Sr2PBr in R-3m | r2SCAN+rVV10 | B0 35 GPa
HfAl8C7 in R-3m | r2SCAN | calculated E_gap 0.11 eV
triclinic LiBiMg7Sn3O16 in P1 | r2SCAN | theoretical density 5.07 g/cc | energy above the lowest-energy combination of other phases 10 meV/atom | E_coh 4.86 eV per atom
pyrite-type RhTe2(100) surface | RPBE | DFT (RPBE) adsorption energy for C* 4.35 eV | ΔE_ads(CH3) at the RPBE level 1.09 eV | difference in adsorption energy (C minus CH3) calculated with the RPBE functional 3.27 eV
LiYMgBN3 in P3m1 | DD-r2SCANH with spin-orbit coupling | DD-r2SCANH minimum direct gap minus fundamental gap 0.66 eV
orthorhombic BaCuO2 in Cmcm | r2SCAN+U+rVV10 | E_f -1.92 eV per atom
trigonal Li2Ge3Te2O13 in P-3 | HSE06 | calculated E_gap 3.87 eV
Li2Te2O5 in Pbcn | r2SCAN | elastic shear modulus 23 GPa | modulus of elasticity 55 GPa
tetragonal BaZnO2 in I-42d | r2SCAN | magnetic moment per atom 0.00 Bohr magnetons per atom
AgGePH3Br3 in Pc | HSE06 | average volume per atom 26.2 Å³/atom
monoclinic Ba2Ir3O10 in C2/m, neutral O vacancy | r2SCAN | change in total supercell magnetisation on introducing a vacancy 0.39 μ_B
Bi11CmGe12Te36 in P321 | r2SCAN+rVV10 | E_f -0.24 eV per atom
ScWCN in P63mc | r2SCAN | average volume per atom 10.6 Å³/atom
monoclinic Ag4TeO5 in C2/c | r2SCAN | theoretical density 7.75 g/cc | energy above the lowest-energy combination of other phases 10 meV/atom | E_coh 3.34 eV per atom
Sc7Pd39BeSn8Si in Imm2 | PBEsol | average volume per atom 16.6 Å³/atom
orthorhombic Pb3In2Te3I2 in Cmcm | r2SCAN | elastic shear modulus 8 GPa | modulus of elasticity 21 GPa
trigonal LiMgGeSe3 in P-31m | the study of doping limits (r2SCAN, against HSE06's band edges) | p-type Fermi level limit above Ev 0.61 eV | depth of the n-type pinning level below the bottom of the conduction band 0.97 eV | doping limit (lesser of n-type and p-type) 0.61 eV
tetragonal Ag4Ga3AlTe8 in P-4 | r2SCAN+rVV10 | B0 49 GPa
CaPd6Ag in P4/mmm | r2SCAN | E_f -0.27 eV per atom
Nb2Sb3S4 in Pm | r2SCAN+D4 | calculated E_gap 0.00 eV
orthorhombic Mg2HgZnO4 in Pmn21 | HSE06 | calculated Eg^dir 2.23 eV | theoretical density 6.01 g/cc | energy above the lowest-energy combination of other phases 88 meV/atom
tetragonal Ti3Ge2Si2Se in I-4m2 | r2SCAN | magnetic moment per atom 0.00 Bohr magnetons per atom
cubic RhAl in P213 | r2SCAN | elastic shear modulus 93 GPa | modulus of elasticity 242 GPa
monoclinic Ba11As4Se5 in Cc | r2SCAN | theoretical density 5.04 g/cc | E_coh 4.15 eV per atom